First-principles data

Within r²SCAN+rVV10, an M-phase (P21/c) ZrO2 (111) film with 6 layers of metal ions and vacuum on both sides (clean surfaces, 1 substitutional Si for Zr in a 49 Å² lateral cell, dopants at the film centre) (remark: not checked against measurements; the k-mesh can miss a band edge) is found to have a higher of the two faces' vacuum levels minus the valence band edge energy of 7.09 eV, an ionisation energy I measured to the lower of the slab's two vacuum levels of 6.67 eV, an EEA on the high-vacuum-level side of the film of 3.25 eV, an E_vac − E_CBM on the side where the vacuum level is lower of 2.84 eV and a calculated band gap (counting any surface states) of 3.8 eV.

Within DFT-r2SCAN, an O atom (bonded to 1 In, 1 Ga and 1 Zn; 3.03 Å from the defect) at interstitial H (charge -1; as H on metal; nearest metals Ga at 1.7 Å, Ga at 1.9 Å, Ga at 2.8 Å, Ga at 2.9 Å and In at 3.3 Å) in amorphous indium gallium zinc oxide with an atomic ratio of In:Ga:Zn = 3:2:1 (remark: such values missed their lab check; a learned potential made the glass; usually not the lowest form at this charge) is found to have an oxygen-17 quadrupolar coupling C_Q of 5.39 MHz and an asymmetry parameter η of the electric field gradient tensor of 0.72.

SiH2Cl adsorbed on the Ni/Si-terminated (111) surface of NiSi precovered with 1.3 iPr-amd per nm² (1.54 nm² cell, iPr-amd: N,N'-diisopropylacetamidinate) was studied in rev-vdW-DF2, where its shortest Si_ads–Si_surf distance equals 2.35 Å, its length of the Si–H bond in the adsorbed state equals 1.50 Å and its length of the Si–Cl bond in the adsorbed state equals 2.11 Å.

A Ga atom (bonded to 4 O; 2.70 Å from the defect) at an O vacancy holding one H (charge -1; as H on metal; the missing O was bonded to 3 Ga; nearest metals Ga at 1.9 Å, Ga at 2.1 Å, Ga at 2.4 Å, Ga at 2.7 Å and Ga at 3.4 Å) in indium gallium oxide (amorphous, 1 In per 2 Ga) was studied in LAK on r²SCAN geometries (remark: such values missed their lab check; a learned potential made the glass; it may ionize in a larger cell; metals trap two of the electrons, and in HSE06 such forms are almost never as stable as charge +1), where its ⁷¹Ga quadrupolar coupling constant C_Q equals -22.0 MHz.

the aqueous equilibrium [WO4]²⁻ + C6H6O ⇌ [WO3(C6H5O)(OH)]²⁻ (ligand, in any protonation state: phenolate) was studied in ωB97M-V/SMD//B3LYP-D4 with 12 explicit outer waters plus a DLPNO-CCSD(T) correction found without them (remark: not checked against measurements, and ωB97M-V/SMD's mean absolute error on binding constants is 2.5 log units), where its log K at 25 °C equals -3.0.

An O atom (in a molecule with no bond to the surface; bonded to C; accepting an H bond from O) of intact adsorbed CF3COOH on Si(100)-2×1 surface saturated with H–Si–Si–OH dimers, all oriented the same way within a row (surface coverage 0.85 nm⁻²) was studied in r²SCAN on r²SCAN+rVV10 geometries (remark: the surface is metastable, as it has a lower form; at best metastable, as a reacted form is lower; less sure, as electrons probably drifted into a level that the hole pulls down), where its Bader charge on O in the core-hole state, including the charge of the hole equals -0.69 e and its screening electrons gained by the adsorbate with the core hole (Bader count, which overstates charge transfer) equals 0.10.

Within PBEsol ΔSCF on r²SCAN+rVV10 geometries, a C atom (bonded to H, 2 C and Hf; one of 8 alike) of intact adsorbed Hf(MeCp)2Me(OMe) on surface-hydroxylated m-ZrO2(-111) (4.5 OH_br/nm²) (surface coverage 0.75 nm⁻²) (remark: not checked against measurements) is found to have a core-level C 1s binding-energy shift (relative to C bonded to H, 2 C and Hf in gaseous Hf(MeCp)2Me(OMe), a mean over 8 such atoms) of -0.70 eV.

Au_Ta in Ta4N3 (I4/mmm) (ordered-vacancy NaCl-type structure, most stable of the symmetry-inequivalent sites) was studied in optB86b-vdW on r²SCAN geometries (remark: not checked against measurements), where its defect formation energy of dissolved Au, chemical potentials fixed by bulk Au and bulk Ta equals 3.25 eV.

N diffusion along the Σ11 (113)[1-10] symmetric tilt grain boundary in fcc Au was studied in DFT-r2SCAN (remark: this method missed its lab check), where its ΔE_seg (reference: most stable solute site in bulk Au, negative = segregation favored) equals -0.35 eV.

Within r²SCAN ΔSCF on HSE06 geometries, an Al atom (bonded to 5 O at 1.78 to 2.02 Å; 4.0 Å from the defect's centre; 0.1 Å into the amorphous InGa3Zn2O8 from the interface) at an O vacancy with added S (charge +6; 0.3 Å into the amorphous InGa3Zn2O8 from the interface) in a stack of amorphous Al2O3 on amorphous InGa3Zn2O8 (remark: atoms' shifts narrowly missed their lab check; one small model of the interface; includes a wider rearrangement of the stack; an unsure alignment; atoms move off their sites; the passivant doesn't stay bonded at the defect; the frozen core made Al's shifts 12% off in test molecules) is found to have an Al 2p chemical shift relative to the same atom in the absence of the defect of 1.05 eV.

Within r²SCAN+rVV10, a surface W atom (bonded to 10 W, and to O of the adsorbate; level with the adsorbate-free surface's top heavy atom; one of 2 alike) beside reacted SOCl2 (split into S (on W), O (on W) and 2 × Cl (on W)) on clean (110) surface of tungsten (surface coverage 0.88 nm⁻²) (remark: other products may be lower) is found to have a shortest W-W bond distance of 2.66 Å, a largest bond length d(W–W) of 3.17 Å and a surface–adsorbate W–O bond length of 2.02 Å.

Pt_Al in α-Al2O3 (spin magnetic moments of 0 and 1 μB in charge states +1 and 0, respectively) was studied in DFT-HSE06, where its mass-weighted displacement ΔQ between charge states +1 and 0 equals 1.65 amu^½ Å and its largest atom displacement on changing charge state, +1/0 equals 0.20 Å.

Within B3LYP-D4/C-PCM, the second transition state in the aqueous cleavage of the In-O bond of In(OH)2(H2O)-OSn(OH)3 (a cluster model of an oxide of In, Ga, Zn or Sn, such as IGZO or ITO) by HF2⁻ (3 further explicit waters, etchant at 1 mol/L, a path on which the metal first binds the new group; at this point: In-F forms and In-O breaks) is found to have an In–O(leaving group) distance of 2.122 Å, a magnitude of the imaginary frequency ν‡ of 129 cm⁻¹, a r(In–F, forming) of 2.566 Å and an angle between the forming bond and the leaving-group bond of 87 deg.

Within r²SCAN+rVV10, a single adatom of In at a step of type A (square microfacet) on Ni(111) (remark: this method missed its lab check on metal adatoms) is found to have an adsorption energy at the base of the step, with respect to an isolated atom (negative means binding) of -4.029 eV.

the abstraction reaction Ga(C2H5)3 + CH3 → Ga(CH3CH)(C2H5)2 + CH4 in the gas phase was studied in transition-state theory with Eckart tunneling on r²SCAN-D4//ωB97X-D3(BJ), where its log10 k at 100 °C (high-pressure limit, k in cm³ molecule⁻¹ s⁻¹) equals -15.2, its log10 k at 200 °C (high-pressure limit, k in cm³ molecule⁻¹ s⁻¹) equals -14.7, its log10 k at 300 °C (high-pressure limit, k in cm³ molecule⁻¹ s⁻¹) equals -14.3 and its log10 k at 400 °C (high-pressure limit, k in cm³ molecule⁻¹ s⁻¹) equals -14.0.

An ordered monolayer of the amine C18H39N (R-NH2 → RNH2*, R = octadecyl) on bare rutile TiO2(110) (2.61 molecules per nm², 1 per cell) was studied in r²SCAN+rVV10 on rev-vdW-DF2 geometries (remark: not checked against measurements; sensitive to the slab's thickness), where its per-molecule reaction energy ΔEr (from the uncoated surface and gaseous reactant, ΔEr < 0 favorable) equals -2.97 eV.

Within r²SCAN on HSE06 geometries, the (N_O + Si_Ge) complex in rutile GeO2 (P42/mnm) (charge 0, spin 1/2, about C2v symmetry, nucleus: Ge with 5 O at 1.88 to 1.92 Å and 1 N at 1.93 Å, 1.93 Å from the atom with the most spin, mean of 2 alike) is found to have a germanium-73 quadrupole coupling constant (QCC) of 29.7 MHz and a Voronoi atomic spin population ρ of -0.008 electrons.

the gas-phase protolysis of the Rh–Cp bond in Rh(CH2CHCHCH2)Cp by HBr, giving Rh(CH2CHCHCH2)Br + CpH was studied in PBE0-D3(BJ)//ωB97X-D3(BJ) (remark: the same calculation in ωB97M-V missed its lab check on activation energies; the saddle lies below the separated products), where its ΔH‡(298 K) relative to separated reactants on the singlet surface equals 67.5 kJ/mol.

Within RPBE//rev-vdW-DF2, the migration of the cyclo[CCHCHCHCH] ligand from Rh(cyclo[CCHCHCHCH])(cod)* onto the Rh(100) surface, leaving Rh(cod)* (cod: 1,5-cyclooctadiene) (remark: an adsorbate's ring lies on the surface, and has nearly left its metal) is found to have a barrier height from the adsorbed reactant to the transition state of 0.33 eV.

An ordered monolayer of the sulfonic acid C6H6O3S (R-SO3H → RSO3* + H*, R = phenyl, H* on a surface anion) on bare (001)-oriented monoclinic HfO2 surface (packing density 3.79 molecules/nm², 2 per supercell) was studied in BEEF-vdW on rev-vdW-DF2 geometries (remark: this kind of calculation missed its lab check; such changes were mostly too negative; the surface may rebuild to a lower form), where its work function change upon coating (vacuum level shift, no band bending) equals -1.77 eV.

The reaction N2H4(g) → NH2* + NH2* (dissociative adsorption; NH2 goes to the Ga atom and NH2 to the N atom) at two top atoms that face each other across a trough (bare Ga and bare N) on clean (10-10)-oriented GaN surface (1.32 nm² simulation cell) was studied in r²SCAN+rVV10, where its transition-state interatomic distance of the N–Ga bond made in the reaction equals 1.98 Å, its TS distance between the two N atoms that become bonded equals 1.99 Å, its transition-state interatomic distance of the N–N bond broken in the reaction equals 1.96 Å and its lower bound on the imaginary frequency of the transition state equals 420 cm⁻¹.

the transition state of the gas-phase ligand exchange WOF4 + SiH3N(CH3)2 → WO(N(CH3)2)F3 + SiH3F (on the singlet surface) was studied in ωB97X-V, where its interatomic distance R(W-F) of the cleaving bond equals 2.20 Å, its Mayer bond order of the breaking W–F bond equals 0.30, its interatomic distance R(Si-N) of the cleaving bond equals 2.07 Å, its Mayer bond order of the breaking Si–N bond equals 0.56, its length of the developing tungsten–nitrogen bond equals 2.12 Å and its forming-bond W-N Mayer BO equals 0.69.

Within optB88-vdW//rev-vdW-DF2, the reaction TiCpCl3* + SiI3* → TiCpCl2* + SiClI3* on Si/Ti-terminated Ti5Si3(0001) (remark: this method puts whole depositions too far uphill; the program warned about an electronic state; an adsorbate's ring lies on the surface, and has nearly left its metal; an adsorbed state has a lower form, perhaps behind a barrier; a pose with a barely broken bond is lower) is found to have a reaction energy relative to isolated adsorbed species, without coadsorbate interactions of 0.95 eV.

Within ωB97X-D3(BJ), the product complex of the gas-phase protolysis Rh(MeCp)(chd) + CH3SH → Rh(CH3S)(chd) + MeCpH (singlet; MeCpH: 1-methylcyclopentadiene, chd: 1,3-cyclohexadiene) is found to have a S_rel (298 K, 1 bar, separated reactants as zero) of -195.0 J/(mol K) and a Hirshfeld partial charge summed over the first reactant's atoms of 0.23 e.